rev-vdW-DF2 gives MeOH adsorbed on bare WC(0001), ending in W (not dissociated, surface concentration 1.14E14 cm-2) a shortest bond length between an O atom of the adsorbate and an W atom of the surface of 2.27 Å.